Simulation summary

sodium thallium iridium fluoride (Na$_2$TlIrF$_8$) (Cmmm) was studied in r2SCAN, where its convex hull distance ΔE$_{hull}$ equals 62 meV/atom, its cohesive energy equals 3.74 eV per atom, its theoretical density equals 5.73 g/cm³ and its ΔH$_f$ (incl. SOC) equals -2.211 eV per atom.